Calculated properties

We ran r2SCAN meta-GGA on a C antisite on the Si site complexed with a Si antisite on the C site in 4H-CSi (4H polytype, charge +1, Cs symmetry, local vibrational mode: the 3rd highest of 5, mostly of atoms other than the defect's C and Si, in a phonon gap) (remark: its lab check passed, but had no case like this; less sure, as it changed much in a smaller cell) and found that its wave number within the harmonic approximation is 709 cm^-1, its harmonic LVM frequency (defect carbon as ¹³C instead of ¹²C) is 708 cm^-1 and its harmonic frequency with one ¹²C atom 1.66 Å from the defect's C replaced by ¹³C is 701 cm^-1.
We ran r2SCAN meta-GGA on Bi on As's site at the As core of the 30° Shockley partial in GaAs (F-43m) (Burgers vector 1/6⟨112⟩, line along ⟨110⟩, glide plane (111), core structure: glide set, with its core atoms paired along the line, one defect per 16.0 Å of line) and found that its shortest interatomic distance from Bi in the bulk crystal (charge state 0) is 2.64 angstrom, its q_Löwdin(Bi), bulk, defect charge 0 is 0.20 e and its relaxation volume in the bulk, charge state 0 is 15.7 Å³.
We ran r2SCAN meta-GGA on an O atom (bonded to 2 Ga and 1 Zn; 3.06 Å from the defect) at an O vacancy (charge +2; the missing O was bonded to 2 Ga and 1 Zn; nearest metals Ga at 2.0 Å, Ga at 2.1 Å, Zn at 2.5 Å, Ga at 3.3 Å and Ga at 3.4 Å) in Ga-Zn-O in the amorphous phase (Ga:Zn at. ratio 1:1) (remark: such values missed their lab check; a learned potential made the glass) and found that its ¹⁷O quadrupole coupling constant (C_Q) is 5.81 MHz and its quadrupole asymmetry parameter η is 0.28.
We ran LAK on r2SCAN geometries on a Ga atom (bonded to 4 O at 1.82 to 1.90 Å) in non-crystalline In–Ga–Zn oxide with [In]:[Ga]:[Zn] = 2:3:1 (defect-free, melt-quenched sample 3) (remark: such values missed their lab check; a learned potential made the glass; the sign means little, as η is near 1) and found that its ⁷¹Ga NMR quadrupolar coupling parameter C_Q is 12.7 MHz.